Computed values

## beta-gallium oxide, Be(Ga), charge 0, spin 1/2, on the Ga site with 4 O at a mean 1.84 Å, about Cs symmetry, nucleus: Ga with 6 O at 1.92 to 2.09 Å, 2.09 Å from the atom with the most spin, mean of 2 alike
DD-PBE0 on HSE06 geometries results
nuclear quadrupole coupling constant (NQCC) of gallium-69: 20.5 MHz
integrated spin magnetization in the atom's Voronoi volume: -0.006 electrons

## wurtzite gallium nitride, Be(Ga)–Zn(Ga) pair, charge -1, spin 1/2, about C1 symmetry, nucleus: Ga with 4 N at 1.93 to 1.96 Å, 1.96 Å from the atom with the most spin
DD-PBE0 on HSE06 geometries results
nuclear quadrupole coupling constant (NQCC) of gallium-69: 6.02 MHz
integrated spin magnetization in the atom's Voronoi volume: -0.003 electrons